Simulation summary

We ran r2SCAN+rVV10 on HfSnSe$_{4}$ (space group C2/m, #12) and found that its mean phonon frequency (Hf) is 91 cm-1, its mean phonon frequency (Sn) is 120 cm-1 and its mean phonon frequency (Se) is 142 cm-1.
When ordered Sn$_{0.25}$Ge$_{0.75}$S (space group Pm, #6) is calculated with r2SCAN+rVV10, the mean phonon frequency (Sn) is 97 cm-1, the mean phonon frequency (Ge) is 132 cm-1 and the mean phonon frequency (S) is 221 cm-1.
We ran r2SCAN+U on ZnFeIrO6 (space group P-31c) and found that its mean phonon frequency is 360 cm-1, its Debye temperature of the mean phonon frequency is 691 K, its widest phonon gap is 12 cm-1, its zero point energy is 67.0 meV/atom and its isochoric specific heat at 298 K is 0.417 J/(g K).
When LiNiPO$_{4}$ (lithium nickel phosphate) (space group Cmcm, #63) is calculated with r2SCAN+U, the mean phonon frequency (Li) is 377 cm-1, the mean phonon frequency (Ni) is 215 cm-1, the mean phonon frequency (P) is 647 cm-1 and the mean phonon frequency (O) is 524 cm-1.
When Na$_{5}$GeP$_{3}$ (space group P2$_{1}$/c, #14) is calculated with r2SCAN, the mean phonon frequency (Na) is 152 cm-1, the mean phonon frequency (Ge) is 178 cm-1 and the mean phonon frequency (P) is 219 cm-1.
When Sc$_{3}$ZrN$_{4}$ (space group Cmmm, #65) is calculated with r2SCAN, the mean phonon frequency (Sc) is 282 cm-1, the mean phonon frequency (Zr) is 217 cm-1 and the mean phonon frequency (N) is 487 cm-1.
We ran r2SCAN on huntite-type yttrium aluminium borate and found that its mean phonon frequency (Y) is 171 cm-1, its mean phonon frequency (Al) is 421 cm-1, its mean phonon frequency (B) is 918 cm-1 and its mean phonon frequency (O) is 552 cm-1.
When Ti$_{3}$AlC$_{2}$ (titanium aluminium carbide 312) (space group P6$_{3}$/mmc, #194) is calculated with r2SCAN, the mean phonon frequency (Ti) is 299 cm-1, the mean phonon frequency (Al) is 221 cm-1 and the mean phonon frequency (C) is 604 cm-1.
We ran r2SCAN on HfGa$_{2}$ (space group I4$_{1}$/amd, #141) and found that its mean phonon frequency (Hf) is 122 cm-1 and its mean phonon frequency (Ga) is 156 cm-1.
When huntite-type yttrium gallium borate is calculated with r2SCAN, the mean phonon frequency (Y) is 166 cm-1, the mean phonon frequency (Ga) is 237 cm-1, the mean phonon frequency (B) is 908 cm-1 and the mean phonon frequency (O) is 529 cm-1.
When delta-caesium lead triiodide is calculated with r2SCAN+rVV10, the mean phonon frequency (Cs) is 51 cm-1, the mean phonon frequency (Pb) is 59 cm-1 and the mean phonon frequency (I) is 64 cm-1.
We ran r2SCAN on Ca$_{2}$ZnAs$_{2}$ (space group Cmc2$_{1}$, #36) and found that its mean phonon frequency (Ca) is 173 cm-1, its mean phonon frequency (Zn) is 133 cm-1 and its mean phonon frequency (As) is 147 cm-1.
When Ba4BiSbO (space group I4mm) is calculated with r2SCAN+rVV10, the mean phonon frequency (Ba) is 78 cm-1, the mean phonon frequency (Bi) is 60 cm-1, the mean phonon frequency (Sb) is 88 cm-1 and the mean phonon frequency (O) is 255 cm-1.
We ran r2SCAN on KAlSiO$_{4}$ (space group P31c, #159) and found that its mean phonon frequency (K) is 118 cm-1, its mean phonon frequency (Al) is 498 cm-1, its mean phonon frequency (Si) is 605 cm-1 and its mean phonon frequency (O) is 495 cm-1.
We ran r2SCAN on Hf$_{5}$Si$_{4}$ (space group P4$_{1}$2$_{1}$2, #92) and found that its mean phonon frequency (Hf) is 128 cm-1 and its mean phonon frequency (Si) is 320 cm-1.
When Ca$_{2}$MgP$_{2}$ (space group Cmc2$_{1}$, #36) is calculated with r2SCAN, the mean phonon frequency (Ca) is 170 cm-1, the mean phonon frequency (Mg) is 260 cm-1 and the mean phonon frequency (P) is 232 cm-1.
When NaTbGeO4 (space group Pnma) is calculated with r2SCAN, the mean phonon frequency (Na) is 199 cm-1, the mean phonon frequency (Tb) is 139 cm-1, the mean phonon frequency (Ge) is 299 cm-1 and the mean phonon frequency (O) is 440 cm-1.
When TiV2Se4 (space group C2/m) is calculated with r2SCAN, the mean phonon frequency (Ti) is 191 cm-1, the mean phonon frequency (V) is 195 cm-1 and the mean phonon frequency (Se) is 155 cm-1.
We ran r2SCAN on PbTa4O11 (space group R32) and found that its mean phonon frequency (Pb) is 69 cm-1, its mean phonon frequency (Ta) is 176 cm-1 and its mean phonon frequency (O) is 453 cm-1.
We ran r2SCAN on YPdAs (space group Pnma, #62) and found that its mean phonon frequency (Y) is 151 cm-1, its mean phonon frequency (Pd) is 95 cm-1 and its mean phonon frequency (As) is 169 cm-1.
We ran r2SCAN+U on monoclinic SnFeBi2O6 (space group P21/c) and found that its mean phonon frequency (Bi) is 99 cm-1, its mean phonon frequency (Fe) is 186 cm-1, its mean phonon frequency (Sn) is 207 cm-1 and its mean phonon frequency (O) is 368 cm-1.
When ordered GeTe$_{0.75}$Se$_{0.25}$ (space group R3m, #160) is calculated with r2SCAN+rVV10, the mean phonon frequency (Ge) is 115 cm-1, the mean phonon frequency (Te) is 96 cm-1 and the mean phonon frequency (Se) is 119 cm-1.
We ran r2SCAN+rVV10 on antifluorite dirubidium sulfide (space group Fm$\bar{3}$m, #225) and found that its mean phonon frequency (Rb) is 74 cm-1 and its mean phonon frequency (S) is 153 cm-1.
When ordered Sc$_{2}$Te$_{2.5}$Se$_{0.5}$ (space group C2/m, #12) is calculated with r2SCAN+rVV10, the mean phonon frequency is 135 cm-1, the Debye temperature of the mean phonon frequency is 258 K, the widest phonon gap is 0 cm-1, the zero point energy is 25.0 meV/atom and the isochoric specific heat at 298 K is 0.267 J/(g K).